HSE06 gives Mn4Pd3Pt [I4/mmm] (-1.2% uniaxial strain parallel to [100]) a calculated band gap Eg of 0.0 eV. LDA predicts that Ga4InPAs4 [R3m] (pressurized to 1 GPa) (remark: doubtful: the gap is so narrow that the bands may be crossed or inverted) has a calculated band gap Eg of 0.1 eV. PBEsol+DMFT gives OsMn4Ta [F-43m] a calculated band gap Eg of 0.0 eV. HSE06 predicts that VMg4PAs6 [Cm] has a calculated band gap Eg of 0.6 eV. r2SCAN gives Al3BN2P2 [P-4m2] ((001)-plane biaxial strain: +2.4%, cell clamped out of plane) a calculated band gap Eg of 0.9 eV. vdW-DF-cx predicts that La2YMgO [P4/mmm] has a calculated band gap Eg of 0.0 eV. ωB97X gives YScGaN3 [P3m1] (+1.5% uniaxial strain along [1-100]) a calculated band gap Eg of 6.4 eV. PBEsol gives Ga3BN2P2 [P-4m2] a calculated band gap Eg of 0.2 eV.